Task: estimate the PET-OMat-S (machine-learned potential) result for In4Ga3AlAs8 (P-4m2) (remark: without LO-TO splitting).
Answer: top optical phonon 343 cm⁻¹

Q: What does PBEsol give for Rb2GeSb2 (Ibam) (remark: without LO-TO splitting)?
A: The top optical phonon is 225 cm⁻¹.

Task: estimate the PBEsol result for a 2D sheet of PuCl₃ (remark: without LO-TO splitting).
Answer: top optical phonon 245 cm⁻¹

Task: estimate the PET-OMAD-S (machine-learned potential) result for HgPbZnCdS₄ (Cm, No. 8) (remark: without LO-TO splitting).
Answer: top optical phonon 300 cm⁻¹

Q: What does PBEsol give for Pb₃SSe₂ (P3̄m1, No. 164) (-1.5% (0001) biaxial strain) (remark: without LO-TO splitting)?
A: The top optical phonon is 205 cm⁻¹.

Task: estimate the PET-OMat-S (machine-learned potential) result for VNb₇ (P4/mmm, No. 123) (remark: without LO-TO splitting).
Answer: top optical phonon 221 cm⁻¹

Task: estimate the SevenNet-l3i5 (machine-learned potential) result for Ir4Ag3 (I4/mmm) (remark: without LO-TO splitting).
Answer: top optical phonon 209 cm⁻¹

Task: estimate the EAM (force field) result for PtAg₁₅ (P6̄m2, No. 187) (remark: without LO-TO splitting).
Answer: top optical phonon 181 cm⁻¹

Task: estimate the PET-OMAD-S (machine-learned potential) result for Ag₂Tl (Cmcm, No. 63) (remark: without LO-TO splitting).
Answer: top optical phonon 142 cm⁻¹

Task: estimate the rigid-ion Morse (force field) result for BaMgO₂ (P4/nmm, No. 129) (remark: without LO-TO splitting).
Answer: top optical phonon 614 cm⁻¹

Q: What does GFN1-xTB (tight binding) give for Ti₆C₃N₂ (C2/m, No. 12) (remark: without LO-TO splitting)?
A: The top optical phonon is 551 cm⁻¹.

Q: What does Stillinger-Weber (force field) give for ordered HgS₀.₇₅Se₀.₂₅ (P3m1, No. 156) (remark: without LO-TO splitting)?
A: The top optical phonon is 345 cm⁻¹.

Q: What does MACE-MPA-0 (machine-learned potential) give for MnZn₂InN (P4/mmm, No. 123) (remark: without LO-TO splitting)?
A: The top optical phonon is 387 cm⁻¹.

Q: What does LDA give for CdI2-type MgI₂ (P3̄m1, No. 164) (remark: without LO-TO splitting)?
A: The top optical phonon is 270 cm⁻¹.

Task: estimate the PET-MAD-S 1.6 (machine-learned potential) result for Sn₄Ge₂S₃Te₃ (P2/m, No. 10) (remark: without LO-TO splitting).
Answer: top optical phonon 193 cm⁻¹

Q: What does rev-vdW-DF2 give for TeAsCl (P3m1, No. 156) (remark: without LO-TO splitting)?
A: The top optical phonon is 239 cm⁻¹.